[r²SCAN] Ca7Na (space group Im-3m): net spin moment = 0.00 μ_B/atom
[r²SCAN] indium(II) bromide (InBr2) (space group I-4): net spin moment = 0.00 μ_B/atom
[r²SCAN+D4] rhombohedral SbI3 (space group R-3): net spin moment = 0.00 μ_B/atom
[PBEsol] AuInTe2 (space group Ibam): net spin moment = 0.00 μ_B/atom
[r²SCAN+rVV10] monocalcium gallate (CaGa2O4) (space group Fd-3m): net spin moment = 0.00 μ_B/atom
[r²SCAN+U+rVV10] Co2LiO4 (space group P2/m): net spin moment = 0.00 μ_B/atom
[r²SCAN] YRe2B2 (space group Fddd): net spin moment = 0.00 μ_B/atom
[r²SCAN+rVV10] SnAg2SrTe4 (space group I-42m): net spin moment = 0.00 μ_B/atom
[r²SCAN+rVV10] MnK2Se2 (space group Ibam): net spin moment = 0.00 μ_B/atom
[r²SCAN] FePd(CN)2 (space group R-3m): net spin moment = 0.00 μ_B/atom
[r²SCAN+rVV10] AgK2BS3 (space group P-1): net spin moment = 0.00 μ_B/atom
[r²SCAN] CsLiZnO2 (space group I-4m2): net spin moment = 0.00 μ_B/atom
[PBE] Zn2GeS4 (space group I-42m): net spin moment = 0.00 μ_B/atom
[r²SCAN+rVV10] LiAs4O6Cl (space group R-3m): net spin moment = 0.00 μ_B/atom
[r²SCAN] SnMg2Li (space group F-43m): net spin moment = 0.00 μ_B/atom
[r²SCAN] Nb2YSi2 (space group I4/mmm): net spin moment = 0.00 μ_B/atom